compound  symmetry  system  method  remark  result
the gas-phase oxidative addition Mo(EtCp)2 + SiH4 → MoH(EtCp)2(SiH3)  -  -  ωB97M-V//ωB97X-D3(BJ)  this method missed its lab check on activation energies; spin-contaminated  activation enthalpy ΔH‡ at 298 K for the singlet pathway from isolated reactants 38.5 kJ mol⁻¹
B diffusion along the Σ5 (001) twist grain boundary in bcc Mo  -  -  DFT-PBEsol  the same calculation in r2SCAN missed its lab check  ΔE_seg (reference: most stable solute site in bulk Mo, negative = segregation favored) -3.37 eV
wurtzite AlN with Be on 16.7% of the cation sites and Zr on 16.7% of the cation sites  -  stress-free, one quasi-random Al32Be8Zr8N48 cell, lowest unconstrained path found for polarization reversal in 48 formula units  DFT (LDA)  not checked against measurements  ΔE_sw (switching barrier) 40.4 meV per formula unit
amorphous multicomponent oxide with In, Ga and Zn cations in a mole ratio of 5:1:3  -  O atom (bonded to 2 In and 2 Zn; 3.92 Å from the defect) at interstitial H (charge -1; as H on metal; nearest metals Zn at 1.7 Å, In at 1.9 Å, Zn at 2.6 Å, In at 3.2 Å and In at 3.3 Å)  LAK on r2SCAN geometries  such values missed their lab check; a learned potential made the glass; usually not the lowest form at this charge; includes a lasting rearrangement of the glass  C_Q (e²qQ/h) of ¹⁷O -2.09 MHz
aqueous cleavage of the Zn-O bond of Zn(OH)(H2O)2-OSn(OH)3 (a cluster model of an oxide of In, Ga, Zn or Sn, such as IGZO or ITO) by H2O2 (keeping its O-O bond)  -  3 further explicit waters, etchant at 1 mol/L, a path on which the metal first binds the new group  PBE0-D3(BJ)/SMD//B3LYP-D4  this method missed its lab check; the metal has fewer neighbors than in many solids, so may react far more easily than its film; the metal may hold too few waters; ωB97M-V's barriers on metals are below measured ones; forms with a further bridge, which can be much lower, were left out  ΔG‡(25 °C, largest rise from reactants or any earlier minimum) 43.8 kJ mol⁻¹; lg(k/s⁻¹) per bond from Eyring theory at 25 °C and c(etchant) = 1 mol/L 5.1
the gas-phase protolysis SiH2Cl2 + H2 → SiH3Cl + HCl  -  -  ωB97X-D3(BJ)  -  Si–H internuclear separation for the new bond in the first-listed product 1.48 angstrom; first-product Mayer bond order for the newly created Si–H bond 0.95; Hirshfeld partial charge on the Si atom of the first product 0.34 e; H-Cl distance (new bond, second product) 1.28 angstrom; Mayer bond index for the H-Cl bond formed in the second product 0.99
surface of amorphous Al₂O₃, initially clean, on which O atoms at an areal density of 5.4 nm⁻² have each been replaced with 2 Cl  -  1.11 nm² cell  r2SCAN+rVV10  a rebuilt layer, which a real surface needn't reach; from a provisional projection; one patch of a glass that a learned potential made  average ICOHP of uncleaved aluminum–oxygen back bonds before the surface is modified (raised surface Al with 3 added Cl attached) -6.84 eV; mean ICOHP of unbroken Al–O backbonds after surface modification (lifted surface Al bound to 3 added Cl) -5.08 eV
reaction Ti(CH3CH(CH3)O)* → Ti(CH3C(CH3)O)* + H* on Si/Ti-terminated Ti5Si3(0001)  -  -  harmonic transition-state theory on optB88-vdW//rev-vdW-DF2  the same calculation in rev-vdW-DF2 missed its lab check on barriers; the program warned about an electronic state  200 °C forward rate constant, log10(k/s⁻¹) 10.0; 300 °C forward rate constant, log10(k/s⁻¹) 10.5; 400 °C forward rate constant, log10(k/s⁻¹) 10.8; log10 of the reverse rate coefficient in s⁻¹ per surface site at 300 °C, for unit coverages of the reacting species 1.5
an extra V atom in amorphous Ni50Zr50  -  relaxed from the largest voids, mean over sites  DFT-r2SCAN  a learned potential made the glass  Q_B(V), relaxed site 0.26 e; Bader atomic volume of V in the relaxed resting position 14.5 Å³; atomic magnetic moment of V at a local energy minimum 1.80 μB; nearest-neighbor distance of V in the relaxed structure 2.41 angstrom
α-cristobalite SiO₂ cut along the (101) plane and hydroxylated to 4.9 Q³ Si–OH groups per nm²  -  etch step (*O)SiF3 + HCl(g) + NH3(g) → *OH + NH3(g) + SiClF3(g) (HCl breaking the last Si-O back bond, with NH3 as the proton's relay; once the site has reacted with 2 HF), 1.63 nm² cell  RPBE//r2SCAN+rVV10  not checked against measurements; a proton is already shared or passed in the adsorbed state  combined adsorption energy E_ads of both molecules in the pre-reaction complex (negative if favourable) -1.04 eV
4H-silicon carbide  -  C–O complex (Cᵢ–Oᵢ), net spin 0 μB at charge +2 and 1 μB at charge +1  HSE06 + one-dimensional multiphonon theory  other routes probably dominate; such values missed their lab check badly, and real capture can be far faster  σ_n (direct multiphonon, 300 K, q = +2) 2e-22 cm²; σ_n (direct multiphonon, 150 K, q = +2) 2.3e-22 cm²; σ_n (direct multiphonon, 450 K, q = +2) 3.6e-22 cm²; electron trapping coefficient at 300 K via direct multiphonon emission, trap charge state +2 prior to capture 3.9e-15 cm³/s; E_a of the electron capture cross section around 300 K, defect initially in charge state +2 0.02 eV
(0001) face of titanium with one tin atom incorporated substitutionally in its first atomic layer  -  -  rev-vdW-DF2  this method missed its lab check on pure metals; magnetic, but relaxed without spin; reference state: magnetic, but relaxed without spin  E_segr from a like site at 4.5 Å depth to this site (negative if exothermic) -1.19 eV
amorphous multicomponent oxide with In, Ga and Zn cations in a mole ratio of 3:1:1  -  In atom (bonded to 4 O; to 5 O without the defect; 2.43 Å from the defect) at an O vacancy (charge 0; the missing O was bonded to 4 In; nearest metals In at 1.8 Å, In at 2.1 Å, In at 2.4 Å, In at 2.6 Å and In at 3.8 Å)  DFT-r2SCAN  not checked against measurements; a learned potential made the glass; with the core hole its sign may differ  initial-state In 1s core-level binding energy shift relative to the In average in the defect-free film 0.71 eV; In 1s BE shift (initial state only, same atom, defective minus pristine) 0.39 eV
reaction Ru(CH2CHCH2)2(cod)* → Ru(CH2CHCH2)2* + cod* on Ru(0001) precovered with 1.9 CH2CHCH2 per nm²  -  1.59 nm² cell, cod: 1,5-cyclooctadiene  harmonic transition-state theory on RPBE//rev-vdW-DF2  DFT didn't follow the whole path; the saddle is mainly another motion than the bond's breaking; may be too fast, as any rise to the separated fragments isn't counted; the reactant is unbound in this method, so this means little  200 °C forward rate constant, log10(k/s⁻¹) -11.5; 300 °C forward rate constant, log10(k/s⁻¹) -6.9; 400 °C forward rate constant, log10(k/s⁻¹) -3.6
the gas-phase protolysis Nb(NH2)2Cl3 + NH3 → Nb(NH2)3Cl2 + HCl  -  -  ωB97M-V//ωB97X-D3(BJ)  -  κ_Eckart (highest TS, 100 °C) 1; κ_Eckart (highest TS, 200 °C) 1; κ_Eckart (highest TS, 300 °C) 1; κ_Eckart (highest TS, 400 °C) 1
monoclinic gallium oxide  -  Fe–Mg complex (Fe_Ga–Mg_Ga), charge -1, spin 5/2, on the Ga site with 6 O at a mean 2.00 Å and the Ga site with 6 O at a mean 2.00 Å, about C1 symmetry, nucleus: O with 2 Ga at 1.84 to 1.97 Å, 1 Fe at 2.07 Å and 1 Mg at 2.14 Å, 2.07 Å from the atom with the most spin  DFT-HSE06  -  isotropic ¹⁷O HFCC -11.0 MHz; uniaxial hyperfine constant b of the oxygen-17 nucleus (A∥ = a + 2b) -2.59 MHz; Voronoi atomic spin population ρ 0.085 electrons; site-projected net spin of s character (PAW sphere) 0.007 electrons; atomic p spin population ρ_p (PAW sphere) 0.067 electrons
amorphous Ga-Zn oxide (Ga:Zn = 5:1)  -  O atom (neighbours Ga at 1.84 Å (which has 4 O), Ga at 1.92 Å (5 O), Ga at 1.97 Å (5 O)), defect-free, quenched sample 3, rearranged to a lower form, 1 eV broadening, energy scale calibrated to ZnO's measured peak  r2SCAN with a full core hole  such values missed their lab check; a learned potential made the glass  O K-edge absorption onset at a cross section of 0.25 Mb 532.79 eV; O K-edge XAS centroid (528–548 eV) 538.80 eV; photon energy at the only peak of the oxygen K-edge X-ray absorption spectrum 535.0 eV
a free-standing (10-10) film of 8 cation layers cut from α (corundum, R-3c) Al2O3  -  indexed on a 4.8 × 4.8 × 13.0 Å cell, 2×1 cell, bare, doped with 1 Y for Al per 123 Å² cell, dopants in the second cation layer  r2SCAN+rVV10  not checked against measurements  average bond-vector change from doping in cation layer 7, counting from the doped side 0.01 angstrom; average bond-vector change from doping in cation layer 8, counting from the doped side 0.01 angstrom
amorphous InGaZnO₄ surface with 6.9 OH groups per nm²  -  band of the O-H stretch of weakly hydrogen-bonded OH bonded to Ga (one mode per cell) at the reacting site before the step O-H* + O-SiH2(NHtBu)* → (O)2SiH2* + tBuNH2 (earlier: SiH2(NHtBu)2 binds at O-H and loses NHtBu as tBuNH2), 1.2 nm² cell  DFT-PBEsol  one small patch, and a learned potential made the glass  avg. bond length (stretching bonds) 0.973 angstrom
gaseous InH(OMe)  -  name: hydrido(methoxo)indium  binary-encounter-Bethe (BEB) theory on G0W0 levels//ωB97X-D3(BJ)  not checked against measurements  total electron impact ionisation cross-section at 70 eV 10.0 Å²; total electron impact ionisation cross-section at 100 eV 9.91 Å²; total electron impact ionisation cross-section at 200 eV 8.18 Å²; total electron impact ionisation cross-section at 500 eV 5.02 Å²; total electron impact ionisation cross-section at 1000 eV 3.12 Å²
the reaction HF* → F* + H* on Al-terminated Al3Ti(110) precovered with 15.0 F per nm²  -  1.4 nm² cell  RPBE//rev-vdW-DF2  the surface itself rearranges; the layer rearranges into a lower form than its reference; the layer has a lower arrangement that the search missed; the barrier may be too high, as the path starts above the reactants' lowest state; counts from the reactant's rearranged layer; the top may be too high, as its layer is in a higher form than the reactant's; may include a further rebuilding of the surface; a lower path, on which other bonds change too, may exist; the saddle is mainly another motion than the bond's breaking  activation barrier relative to the adsorbed reactant 2.02 eV
amorphous In-Ga-Zn oxide (In:Ga:Zn = 1:3:6)  -  O atom (of a hydroxyl; neighbours Ga at 1.93 Å (which has 4 O), Zn at 2.09 Å (4 O); H at 0.971 Å; 0.97 Å from the defect) at interstitial H (charge +1; as a hydroxyl; nearest metals Ga at 2.5 Å, Zn at 2.6 Å, In at 3.0 Å, Zn at 3.0 Å and Zn at 3.1 Å)  DFT-r2SCAN  such values missed their lab check; a learned potential made the glass  C_Q (e²qQ/h) of ¹⁷O -6.23 MHz; EFG tensor asymmetry 0.59
amorphous multicomponent oxide with In, Ga and Zn cations in a mole ratio of 1:4:1  -  hydroxyl's H at an O vacancy holding two H (charge +2)  HSE06 on r2SCAN geometries  such values missed their lab check, which had only other elements; a learned potential made the glass; some sites aren't minima in HSE06; some sites include a lasting rearrangement of the glass  mean abs(C_Q) for ²H over 9 sites 0.235 MHz; smallest absolute ²H quadrupole coupling constant C_Q among 9 sites 0.173 MHz; ²H quadrupole coupling e²qQ/h (C_Q), largest magnitude among 9 sites 0.291 MHz; standard deviation (1σ) of the magnitude of the ²H quadrupolar coupling constant C_Q over 9 sites 0.034 MHz
Ge₄SeS₃  P-1  Bi at the S position (Bi_S), an ordered alloy, on the 2i site with 3 Ge neighbours at a mean 2.43 Å  DD-RSH-CAM  -  Bi–Ge nearest-neighbour bond length for charge +1 2.76 angstrom; off-centre displacement of the Bi atom at charge +1 0.08 angstrom; Bi–Ge nearest-neighbour bond length for charge 0 2.75 angstrom; off-centre displacement of the Bi atom at charge 0 0.19 angstrom; Bi–Ge nearest-neighbour bond length for charge -1 2.75 angstrom; off-centre displacement of the Bi atom at charge -1 0.30 angstrom